With r²SCAN, we obtain for a neutral zirconium antisite on the platinum site (ZrPt) (next to 8 Mg and 4 Pt) in tetragonal Mg₂ZrPt₃ (space group P4/mmm) (24-atom cell, from the pure elements) an E_f of 3.00 eV.

With r²SCAN, we obtain for a neutral molybdenum antisite on the tantalum site (MoTa) (site 2 of 4) in monoclinic Ta₇Mo (space group P2/m) (32-atom cell, Ta-rich) an E_f of -0.05 eV.

Calculations on a neutral rhodium vacancy (VRh) (4-fold site) in tetragonal Y₂Rh₃GaGe₄ (space group P4̄m2) (30-atom cell, from the pure elements) with GGA-PBEsol yield an E_f of 1.47 eV.

With r²SCAN, we obtain for a neutral hafnium antisite on the titanium site (HfTi) (next to 4 C and 2 N) in tetragonal HfTi₃C₂N₂ (space group P4/mmm) (32-atom cell, from the pure elements) an E_f of -0.08 eV.

Calculations on a neutral Ba vacancy in BaPd4SnP2 (space group P4/mmm) (32-atom cell, from the pure elements) with HSE (remark: doubtful: it includes the strain energy of another functional's geometry) yield an E_f of 3.79 eV.

Calculations on a neutral lithium vacancy (VLi) in trigonal Li₂TiF₆ (lithium hexafluorotitanate) (space group P3̄1m) (27-atom cell, from the pure elements) with GGA-PBEsol yield an E_f of 7.12 eV.

Calculations on a neutral vanadium antisite on the silicon site in monoclinic V₆SiC₃ (space group P2₁/m) (40-atom cell, from the pure elements) with PET-MAD-S 1.6 (machine-learned potential) yield an E_f of 2.24 eV.

Calculations on a neutral fluorine interstitial (Fᵢ) in trigonal RbLiSiF₆ (space group P312) (27-atom cell, from the pure elements) with r2SCAN+D4 yield an E_f of 0.59 eV.

Calculations on a neutral Al vacancy (site 1 of 2) in GaAl4Se7 (space group Pmn21) (24-atom cell, from the pure elements) with DFT-LDA (remark: doubtful: it includes the strain energy of another functional's geometry) yield an E_f of 3.23 eV.

Calculations on a neutral scandium interstitial (Scᵢ) in hexagonal Sc₃O (space group P6₃/mcm) (24-atom cell, O-rich) with mBEEF (remark: doubtful: it includes the strain energy of another functional's geometry) yield an E_f of 5.24 eV.

Calculations on a neutral P vacancy (next to 4 In) in In3GaP3As (space group P3m1) (32-atom cell, from the pure elements) with GGA-PBEsol (remark: doubtful) yield an E_f of 2.21 eV.

With HSE, we obtain for a neutral magnesium vacancy (VMg) (12-fold site) in monoclinic SrMg₈Zn₄ (space group C2/m) (26-atom cell, from the pure elements) (remark: doubtful: it includes the strain energy of another functional's geometry) an E_f of 0.98 eV.